Crystal & Case & Functional & Remark & Change in slab spin moment due to the molecular overlayer (ferromagnetic state) [μB per molecule] \\
\hline
bare Ni(111) & ordered monolayer of the alcohol C10H5F17O (R-OH → RO* + ½ H2, R = 1H,1H,2H,2H-perfluorodecyl), 3.21 molecules per nm², 1 per cell & BEEF-vdW on rev-vdW-DF2 geometries & not checked against measurements; uncertain by about 0.2 μB & 0.1 \\